Calculated properties

Crystal & Space group & Theory & Remark & Result \\
\hline
SnNiSc & P-62m, no. 189 & r²SCAN & metallic, and in good metals electrons carry most of the heat & Pugh's ratio B/G 1.79; longitudinal sound velocity 5.35 km s⁻¹; transverse sound velocity 3.03 km s⁻¹; average elastic wave velocity vm 3.37 km s⁻¹; Debye temperature TD 386 K; minimal lattice thermal conductivity (k_min) 0.94 W m-1 K-1 \\
Ba2YSe3 & P-3m1 & r2SCAN+rVV10 & - & bare intraband plasma frequency ħω_p 2.93 eV; smallest principal Drude plasma energy ħω_p 1.61 eV; lowest plasmon frequency 1.53 eV; interband threshold energy Eib 0.40 eV; transparency window width above the plasmon energy 1.55 eV; solar absorptivity of the opaque material 67 % \\
CoCaRbBr5 & C2/c, no. 15 & HSE06 & - & size of the largest magnetic moment inside any cobalt atomic sphere 2.63 μ_B \\
C14H10O4S2 & C2/c, no. 15 & HSE06 & - & computed band gap 3.25 eV \\